3C-silicon carbide, 20 GPa; GFN1-xTB (tight binding); mean electron effective mass: 0.41 electron masses [experiment: SiC (zincblende, F-43m) at ambient pressure: electron mass = 0.31 m_e]
monoclinic In2ScNa3S6 (C2/m); DFT (LDA) (remark: doubtful); mean electron effective mass: 0.56 electron masses
calcite calcium carbonate (R-3c), 20 GPa; DFT-PBE (remark: doubtful); mean electron effective mass: 1.69 electron masses
cubic cadmium telluride, 2 GPa; DFT (LDA); mean electron effective mass: 0.06 electron masses [experiment: CdTe (F-43m) at ambient pressure: electron mass = 0.11 m_e (298 K)]
rhombohedral copper indium oxide (CuInO2) (R-3m), constrained to the CuRhO2 lattice; DFT-PBEsol; mean electron effective mass: 0.53 electron masses
zinc-blende aluminum arsenide, -1.6% (110) biaxial strain; WC (remark: doubtful: the result may have an error that comes from the set-up or the analysis); mean electron effective mass: 0.31 electron masses [experiment: unstrained AlAs (F-43m): electron mass = 0.71 m_e (density-of-states, X minimum)]
ilmenite-type MgGeO3 (R-3), at 12 GPa; BLYP; mean electron effective mass: 0.37 electron masses
c-boron nitride, under biaxial strain of +2% in the (111) plane, other dimensions fixed; RPBE; mean electron effective mass: 0.39 electron masses
tetragonal CdTl2Cl4 (I4/mmm); WC; mean electron effective mass: 0.39 electron masses
Na3AgBr4 (Pm-3m); DFT-PBE; mean electron effective mass: 0.27 electron masses
tetragonal AlGa2InP4 (P-4m2); PBE+D4; mean electron effective mass: 0.19 electron masses
cesium silver antimony chloride double perovskite (Fm-3m); DFT-PBE; mean electron effective mass: 0.36 electron masses
rhombohedral BTO, uniaxial [0001] strain of -1.5%; DFT (r2SCAN); mean electron effective mass: 0.93 electron masses [experiment: BaTiO3 (P4mm): electron mass = 6.5 m_e (n-type)]
cubic BaF2 (Fm-3m), at 10 GPa; LDA (VWN); mean electron effective mass: 0.47 electron masses
NaCl-type calcium selenide, 1 GPa; DFT-PBEsol; mean electron effective mass: 0.36 electron masses
tetragonal beryllium sulfate (BeSO4) (I-4), -2.4% (001) biaxial strain; GLLB-SC; mean electron effective mass: 0.65 electron masses